Simulation summary

## amorphous HfO$_{2}$ with 6.7×10¹⁴ OH/cm², reaction [C4H9S]* + HfCp2Me2 → Me* + [C4H9S]Hf(C5H5)2Me (HfCp2Me2 = bis(cyclopentadienyl)dimethylhafnium) at a full inhibitor layer of butanethiol (bound by BuSH + OH* → C4H9S* + H2O; 3.3 per nm²), less one molecule per cell,, cell footprint 1.19 nm², gas pressure set to 10 Pa
transition-state theory on ωB97M-V//r2SCAN+rVV10 results
remark: not checked against measurements; an unconfirmed saddle; one patch of a glass that a learned potential made; with estimated vibrations
log10 of the net rate per site in s⁻¹ at 150 °C, for this reaction in the absence of competing ones: -14.0
log10 of the net rate per site in s⁻¹ at 250 °C, for this reaction in the absence of competing ones: -10.4
log10 of the net rate per site in s⁻¹ at 350 °C, for this reaction in the absence of competing ones: -8.0

## clean (0001) surface of ruthenium, reaction Ti(NMe2)4 → C8H23N4Ti* + H* (by C-H scission; Ti(NMe2)4 = tetrakis(dimethylamido)titanium) at a full inhibitor layer of butanethiol (bound by BuSH → C4H9S* + ½ H2; 5.7 per nm²), less one molecule per cell,, cell footprint 1.57 nm², gas pressure set to 10 Pa
transition-state theory on optB88-vdW//r2SCAN+rVV10 results
remark: not checked against measurements; a product has no bond to the surface, and might desorb; an unconfirmed saddle; with estimated vibrations
base-10 logarithm of the reverse rate coefficient in s⁻¹ at 250 °C: 1.3

## Ga$_{0.75}$Sc$_{0.25}$N in the NaCl (B1) structure containing 4.17% yttrium on the metal sites, fully relaxed, single Ga$_{34}$Sc$_{12}$Y$_{2}$N$_{48}$ SQS
DFT-LDA results
remark: the same calculation in r2SCAN+rVV10 missed its lab check
energy relative to the wurtzite phase: 410.3 meV per formula unit

## gaseous Mo(CO)(CNMe)⁻, doublet, anion of: carbonyl(methyl isocyanide)molybdenum
ωB97X-D3(BJ) results
distance between the central Mo atom and a coordinating C atom: 1.852 angstrom
θ(C–Mo–C): 86 degrees

## Pca21-phase HfO$_{2}$ doped with 6.25% Gd and 3.12% Ce (cation-site basis) and containing 1.56% compensating O vacancies (O-site basis), cell relaxed to zero stress, single Hf$_{29}$Gd$_{2}$CeO$_{63}$ SQS, all units switched together through Pbcm, oxygen penetrating the cation planes
HSE06 on r2SCAN+rVV10 geometries results
remark: not checked against measurements
barrier height for polarization switching: 182.8 meV per formula unit

## the aqueous cleavage of the Si-Si bond of Si(AsH2)(SiH3)(OH)-SiH3 (a cluster model of silicon with arsenic) by F⁻, 3 further explicit waters, etchant at 1 mol/L, associative path
PBE0-D3(BJ)/SMD//B3LYP-D4 results
remark: this method missed its lab check
reactant-complex free energy at 25 °C, referenced to the free reactants: 19.8 kJ mol⁻¹
ΔG$_{TS1}$ relative to the sum of the isolated reactants (Si–F bond making, T = 25 °C): 47.8 kJ mol⁻¹
free energy ΔG of the reaction intermediate referenced to infinitely separated reactants (adduct, 25 °C): 33.5 kJ mol⁻¹
ΔG‡ measured from the separated reactants at 25 °C (TS2: Si–Si scission and H transfer): 76.5 kJ mol⁻¹
product-complex free energy at 25 °C, referenced to the free reactants: -39.5 kJ mol⁻¹

## VSi2 (P6222), B on Si's site
r2SCAN meta-GGA results
relaxation volume in a 243-site supercell: -6.2 Å³
minimum interatomic distance between the defect atom and Si: 2.32 angstrom
Bader charge on the B point-defect atom: -0.80 e

## dicobalt hexacarbonyl tert-butylacetylene adsorbed on α-cristobalite SiO2(101) with 4.9 single silanols per nm², molecularly adsorbed at 0.61 per nm²
r2SCAN+rVV10 in VASP results
remark: this method missed its lab check
binding energy to the surface (negative if bound): -0.89 eV

## CH$_{3}$N(CH$_{3}$)CH$_{2}$CH(O)N(CH$_{3}$)CH$_{3}$_ads on cobalt (0001)
r2SCAN+rVV10//rev-vdW-DF2 results
remark: the same calculation in rev-vdW-DF2 missed its lab check
ΔE$_{f}$ [CH$_{4}$(g)/NH$_{3}$(g)/H$_{2}$O(g)/H$_{2}$(g) reference]: 4.92 eV

## Si2ON2 (Cmc21), interstitial Co
DD-RSH-CAM results
nearest-neighbour Co–O distance, charge state +3: 2.14 angstrom
nearest-neighbour Co–O distance, charge state +2: 2.14 angstrom
nearest-neighbour Co–O distance, charge state +1: 2.19 angstrom
nearest-neighbour Co–N distance, charge state -1: 2.09 angstrom
nearest-neighbour Co–N distance, charge state -2: 2.03 angstrom
nearest-neighbour Co–N distance, charge state -3: 2.14 angstrom

## reaction Ni(CH3N(CH3)CH2C(CH3)O)(dmap)* → Ni(dmap)* + CH3N(CH3)CH2C(CH3)O* on Al/Ni-terminated NiAl(110), dmap: 1-dimethylamino-2-propoxide
optB88-vdW//rev-vdW-DF2 results
remark: the same calculation in rev-vdW-DF2 missed its lab check; close to its periodic image, so may depend on the cell's size; no saddle was found on the path
maximum energy along the proposed reaction path, relative to the adsorbed reactant: 0.27 eV

## hexagonal lanthanum oxide (P$\bar{3}$m1), $\mathrm{N_{i}}$ defect, μ$_{i}$ = μ$_{i}$(pure element) for every species
HSE06 hybrid DFT results
remark: a lower state may be missing; the guest may have taken a host atom's site; not checked against measurements
E$_{f}$(q = -3, E$_{F}$ = E$_{VBM}$): 12.70 eV

## platinum (Fm$\bar{3}$m), La replacing Pt at the coherent twin interface with (111) twin plane
r2SCAN meta-GGA results
remark: this method missed its lab check
change in fault energy per 1% of sites, estimated for a dilute random solid solution: -15.5 mJ/m²

## Si(100)-(2×1), with one OH and one H on each dimer, and every OH on the same side of the row, reaction Si-H* + Ru(EtCp)2 → Si-Ru(EtCp)* + EtCpH (Ru(EtCp)2 = bis(ethylcyclopentadienyl)ruthenium) at a full inhibitor layer of (dimethylamino)trimethylsilane (bound by SiMe3(NMe2) + H* → SiC3H9* + C2H7N; 3.4 per nm²), 1.18 nm² cell, gas at 10 Pa
transition-state theory on ωB97M-V//r2SCAN+rVV10 results
remark: not checked against measurements; crowded by its periodic images; from a constrained structure, not a true saddle; with estimated vibrations
decadic logarithm of the rate coefficient in s⁻¹ for reaction out of the adsorbed state at 250 °C: -64.7

## SrAu5 (P6/mmm), r2SCAN structure
HSE06 + Boltzmann transport with a constant relaxation time results
remark: the same calculation in r2SCAN missed its lab check on Hall coefficients for a constant mean free path
weak-field ordinary Hall coefficient at 295 K with the magnetic field along the a axis: -0.395 ×10⁻¹⁰ m³/C
low-field ordinary Hall coefficient R$_{H}$ at 295 K for B ∥ c: -2.23 ×10⁻¹⁰ m³/C
295 K ordinary Hall coeff. (low field, avg. over directions, − for electrons, + for holes): -1.01 ×10⁻¹⁰ m³/C

## reduced-density amorphous InGaZnO$_{4}$ (ρ = 4.75 g cm⁻³), O atom (bonded to 3 Ga; 2.63 Å from the defect) at an O vacancy holding one H (charge -1; as H on metal; the missing O was bonded to 2 In and 1 Ga; nearest metals Ga at 1.8 Å, In at 2.2 Å, Zn at 2.7 Å, Ga at 3.0 Å and In at 3.2 Å)
HSE06 on r2SCAN geometries results
remark: such values missed their lab check; a learned potential made the glass; it may ionize in a larger cell; metals trap two of the electrons, and in HSE06 such forms are almost never as stable as charge +1
¹⁷O quadrupolar coupling constant C_Q: 6.12 MHz

## O interstitial in amorphous In-Ga-Zn-O (In:Ga:Zn = 2:1:1), E$_{F}$ − E$_{CBM}$ = 0, Δμ = 0 with respect to ½O$_{2}$
DD-PBE0 results
remark: a learned potential made the glass; not checked against measurements, and a related check on crystals missed
std. dev. of formation energy over sites, q = 0: 0.17 eV
std. dev. of formation energy over sites, q = -2: 0.38 eV

## gaseous Co(O)H⁺, quartet, rearranged, cation of: hydridooxocobalt
ωB97X-D3(BJ) results
Hirshfeld charge on Co: 1.03 e
Hirshfeld charge on O: -0.26 e
Hirshfeld charge on H: 0.22 e
Hirshfeld N$_{α}$ − N$_{β}$ for the Co atom: 2.65
Hirshfeld N$_{α}$ − N$_{β}$ for the O atom: 0.34
Hirshfeld N$_{α}$ − N$_{β}$ for the H atom: 0.01

## oxygen vacancy near the a-Al$_{2}$O$_{3}$/a-InGaZnO$_{4}$ interface, 6.4 Å into the amorphous InGaZnO4 from interface 1, total charge +2, reaction: H in the O vacancy + H on a nearby anion → the vacancy + H2
HISS results
remark: one path at one site in one model; may include a change elsewhere in the stack; not checked against measurements
ΔE‡ (forward): 0.63 eV
barrier height for the reverse reaction: 0.46 eV
total-energy change from initial to final state: 0.16 eV

## addition reaction VOCl$_{3}$ + CH$_{3}$OH → V(CH$_{3}$O)(OH)Cl$_{3}$ in the gas phase
ωB97M-V//ωB97X-D3(BJ) results
remark: not checked against measurements
ΔH of reaction at 298 K: 54.3 kJ mol⁻¹
reaction Gibbs energy Δ$_{r}$G at 100 °C and 1 bar: 111.5 kJ mol⁻¹
reaction Gibbs energy Δ$_{r}$G at 200 °C and 1 bar: 127.6 kJ mol⁻¹
reaction Gibbs energy Δ$_{r}$G at 300 °C and 1 bar: 143.6 kJ mol⁻¹
reaction Gibbs energy Δ$_{r}$G at 400 °C and 1 bar: 159.4 kJ mol⁻¹

## hydroxylated monoclinic ZrO$_{2}$($\bar{1}$11) with 4.5 bridging OH nm⁻², reaction O-H* + Ru(EtCp)2 → O-Ru(EtCp)* + EtCpH (Ru(EtCp)2 = bis(ethylcyclopentadienyl)ruthenium), surface cell area 1.33 nm²
r2SCAN+rVV10 results
zero-point energy correction to the transition-state energy relative to the separated reactants: -0.03 eV

## SiN* → N* + Si* on Rh(111)
rev-vdW-DF2 results
length of the breaking N-Si bond in the transition state: 2.22 angstrom
abs(ν$_{imag}$) at the TS, rigid slab: 175 cm-1
q$_{Bader}$(ads) at the TS: 0.03 e
ZPVE correction to the forward barrier height: -0.01 eV

## isolated Mo adatom on W(110) with 25% Cu in the top layer
r2SCAN+rVV10 results
remark: not checked against measurements; the added element's arrangement is assumed
lowest hopping diffusion barrier: 0.968 eV
energy barrier for the exchange mechanism with a surface atom: 1.115 eV

## wurtzite AlN with B on 20.8% of the cation sites, stress-free, one quasi-random Al38B10N48 cell, uniform polarization reversal through the layered hexagonal structure
DFT-LDA results
remark: the same calculation in r2SCAN+rVV10 missed its lab check; real films switch at far lower fields
E$_{c}$ (intrinsic, max. path slope, forward): 37.0 MV/cm
intrinsic coercive field from the maximum slope of the switching path, backward: 36.3 MV/cm

## oxygen vacancy near the a-Al$_{2}$O$_{3}$/a-InGa$_{3}$Zn$_{2}$O$_{8}$ interface, 0.3 Å deep in a-InGa$_{3}$Zn$_{2}$O$_{8}$ from interface 1, bonded to 1 Al, 1 Ga and 1 Zn, for E$_{F}$ at the valence band edge of a-InGa$_{3}$Zn$_{2}$O$_{8}$ and O$_{2}$ molecules as the reservoir
HISS results
remark: one site in one model; includes a wider rearrangement of the stack; not converged with the cell's size; a lower structure may be missing; not checked against measurements
formation energy of the defect with charge q = +2: -3.52 eV

## amorphous Si3N4 with 4.3 NH2 and 4.3 NH per nm², F atom (in F5Mo; bonded to Mo; F-Mo 1.88 Å; one of 4 alike) of reacted MoF6 (split into F5Mo (on N) and F (on Si)), coverage 0.86 per nm²
r2SCAN ΔSCF on r2SCAN+rVV10 geometries results
remark: its lab check passed, but had no case like this; one small patch, and a learned potential made the glass; the surface is metastable, as it has a lower form; other products may be lower
fluorine 1s ionisation energy referred to the adsorbate-free surface's vacuum level after calibration against a single measured line: 688.78 eV

## cubic zirconium nitride, monocrystalline, zero surface specularity, mean over crystallographic orientations
RPBE + a Boltzmann size-effect model results
remark: not checked against measurements; its bulk resistivity comes from a calculation that missed its lab check; the phonons aren't converged
square-wire resistivity at 295 K and 5 nm linewidth: 27.0 μΩ·cm
square-wire resistivity at 295 K and 10 nm linewidth: 20.1 μΩ·cm
square-wire resistivity at 295 K and 20 nm linewidth: 16.8 μΩ·cm
square-wire resistivity at 295 K and 50 nm linewidth: 15.0 μΩ·cm

## CH3C(C)O adsorbed on Cu(111)
r2SCAN+rVV10//rev-vdW-DF2 results
remark: the same calculation in rev-vdW-DF2 missed its lab check
E$_{form}$ (ref. CH$_{4}$(g), H$_{2}$O(g), H$_{2}$(g)): 4.75 eV

## CH3NC(CH3)NCH2 adsorbed on Ru/Si-terminated CsCl-type RuSi(110)
rev-vdW-DF2 results
ΔZPVE on adsorption: 0.08 eV
net adsorbate charge (Bader partitioning of the electron density): -0.82 e
change in work function due to adsorption of one adsorbate per 0.97 nm²: -1.31 eV
maximum harmonic vibrational wavenumber of the adsorbate: 3061 cm-1

## shorted SrRuO$_{3}$(001)/PbTiO$_{3}$(001)/SrRuO$_{3}$(001) MFM stack (tetragonal P4mm ferroelectric, RuO$_{2}$ electrode termination), single-domain PbO-terminated slab, 17 cation layers thick, cubic perovskite SrRuO$_{3}$ constrained to the slab's in-plane lattice, abrupt contacts
r2SCAN+rVV10 results
remark: not checked against measurements; a band edge is near the Fermi level in r2SCAN+rVV10, so carriers may spill into the film
out-of-plane electric field in the film (negative when opposite to the polarization): -4.1 MV/cm

## gas-phase electron-impact dissociative ionization e + MoCl$_{2}$(NH$_{2}$) → MoCl(NH$_{2}$)⁺ + Cl + 2e
CCSD(T)//ωB97X-D3(BJ) results
remark: not checked against measurements
thermochemical reaction threshold ΔE(0 K): 11.86 eV

## the gas-phase dissociation Ni(CO)(N2)⁻ → Ni(N2)⁻ (as loosely held pieces) + CO
ωB97M-V//ωB97X-D3(BJ) results
remark: not checked against measurements; unsure, as CCSD(T) disagrees; the double hybrid and the other functionals disagree
dissociation energy (T = 0 K): 1.49 eV